Computed values

When an F atom (bonded to 2 Hf of the surface) of reacted ClF3 (split into ClF2 (on Hf) and F (on Hf)) on monoclinic HfO2(-111) hydroxylated to 2.3 bridged and 2.3 terminal OH groups/nm² (θ = 0.76 nm⁻²) is calculated with HSE06 ΔSCF on r2SCAN+rVV10 geometries (remark: not checked against measurements; other products may be lower), the core-level shift (CLS) of F 1s with respect to the mean over the distinct F atoms bound to Cl in the free ClF3 molecule is -3.29 eV. When the reaction C4H12NOSi* + H2 → C4H13NOSi + H* at a full inhibitor layer of bis(dimethylamino)dimethylsilane (bound by SiMe2(NMe2)2 + H* → SiC4H12N* + C2H7N; 2.0 per nm²) on amorphous TiO2 with 4.1 OH/nm² (lateral cell area 1.46 nm², under 10 Pa of gas) is calculated with transition-state theory on HSE06-D3(BJ)//r2SCAN+rVV10 (remark: r2SCAN+rVV10 missed its lab check on layers' densities and losses; one patch of a glass that a learned potential made), the activation energy for reaction out of the adsorbed state from the Arrhenius equation at 250 °C is 1.71 eV, the decadic logarithm of the rate coefficient in s⁻¹ for reaction out of the adsorbed state at 250 °C is -5.0, the log10(k_rev/s⁻¹) at 250 °C is 11.0, the activation energy from the local Arrhenius slope for gaseous product desorption at 250 °C is 0.98 eV, the log10[k_des(product) (s⁻¹)] at 250 °C is 9.3 and the base-10 logarithm of the reactive sticking coefficient, 250 °C is -20.4.